Calculated properties

At the PBE level, scandium orthotantalate (ScTaO$_{4}$) in C2/c shows an energy difference ΔE with respect to the P-4m2 phase of -91.85 meV/atom.
At the PBE level, a sheet of SnSSe shows a calculated band gap of 1.0 eV.
At the MACE-MPA-0 (machine-learned potential) level, Li2NiIn in F-43m shows an arithmetic mean of the Voigt and Reuss shear moduli of 27.77 GPa, a polycrystalline Young's modulus (Hill) of 71.31 GPa, a stiffness matrix element C11 of 73.46 GPa, a stiffness matrix element C12 of 45.80 GPa, a stiffness matrix element C44 of 44.14 GPa and a Poisson's ratio from the Hill-averaged bulk and shear moduli of 0.284.
At the PBE level, MnBaSb$_{2}$ in I4/mmm (remark: not the ground state) shows an enthalpy of formation of -0.5 eV per atom.
According to PBEsol, MoKS$_{2}$ in P-1 has an electron effective mass of 0.55 m_0.
At the PBE level, Fe7CoB4 in Amm2 (at 2.5 GPa) shows a D(E) averaged from about 0.4 eV below to about 0.4 eV above E$_{F}$ of 0.795 states/eV per atom, a spin polarization near the Fermi level of -17.95 % and a largest atomic spin magnetic moment of 1.959 Bohr magnetons.
At the PET-OMat-S+D3(BJ) (machine-learned potential) level, TiSnS2Se2 in P3m1 shows a cell volume per atom of 22 A^3/atom.
At the PBEsol level, MnSeTe in P2$_{1}$/c (+2.4% uniaxial strain along [001], other dimensions held) shows a magnetic moment per atom of 0.3 μB per atom.
At the WC level, ScGaAl2N4 in P3m1 shows a directional harmonic mean hole mass ⟨1/m$_{h}$*⟩⁻¹ of 0.651 m_0.
According to WC, ZrSi$_{5}$C$_{6}$ in P3m1 (remark: doubtful) has a directional harmonic mean hole mass ⟨1/m$_{h}$*⟩⁻¹ of 0.562 m_0.
At the HSE06@PBE level, Al8P7As in Cm (-1% biaxial strain in the (010) plane) shows a calculated lowest direct band-gap energy E$_{dir}$ of 1.282 eV.
At the PBE level, MoLi$_{4}$O$_{4}$ in I4/m shows a magnetic moment per atom of 0.1 μB per atom.
According to r2SCAN, Ni$_{3}$PtSi$_{4}$ in Pm (+1.5% biaxial strain in the (001) plane) has a D(E) averaged from about 0.2 eV below to about 0.2 eV above E$_{F}$ of 0.249 states/eV per atom, a strain-induced change in total energy of 5.330 meV/atom and a mean in-plane normal stress in the tension-positive convention of 4.498 GPa.
At the PBEsol level, HfGe2Si3N8 in Cm (+2.4% uniaxial strain along [001], other dimensions held) shows a strain-induced change in total energy of 7.352 meV/atom and an applied uniaxial stress (σ > 0 for tension) of 10.00 GPa.
According to r2SCAN, δ′-niobium(III) nitride in P6$_{3}$/mmc (+2.4% uniaxial strain along [0001]) (remark: without LO-TO splitting) has a highest-frequency Γ mode without LO–TO splitting of 640 cm^-1.
At the GFN1-xTB (tight binding) level, W$_{4}$S$_{7}$Se in P3m1 shows a directional harmonic mean hole mass ⟨1/m$_{h}$*⟩⁻¹ of 0.757 m_0.